compound	symmetry	case	theory	remark	²⁷Al Fermi contact coupling A_iso [MHz]	²⁷Al dipolar hyperfine coupling b (A∥ = a_iso + 2b) [MHz]
wurtzite AlN	P63mc, no. 186	H_i–Hf_Al complex, charge +1, spin 1/2, about Cs symmetry, nucleus: Al with 4 N at 1.88 to 1.90 Å, 3.91 Å from the atom with the most spin, mean of 2 alike	r2SCAN on HSE06 geometries	this charge is never the stable one; the isotropic part lacks core polarization	27.7	3.30
theta-Al2O3	-	Si_Al–N_O complex, charge +1, spin 1/2, on the Al site with 4 O at a mean 1.77 Å and the O site with 3 Al at a mean 1.79 Å, about C1 symmetry, nucleus: Al with 5 O at 1.87 to 2.00 Å and 1 N at 1.97 Å, 1.97 Å from the atom with the most spin	HSE	the isotropic part lacks core polarization	-22.6	0.67